[B2GP-PLYP-D3(BJ)//ωB97X-D3(BJ)] gas-phase ion-pair formation e⁻ + Ru(C6H6)(chd) → Ru(C6H6)⁻ + chd⁺ + e⁻, chd: 1,3-cyclohexadiene (remark: not checked against measurements): Eth (thermochemical, 0 K) = 11.55 eV
[ωB97M-V//ωB97X-D3(BJ)] gas-phase dissociative electron capture by Mn(allyl) producing allyl⁻ and a free Mn atom (remark: not checked against measurements): Eth (thermochemical, 0 K) = 0.38 eV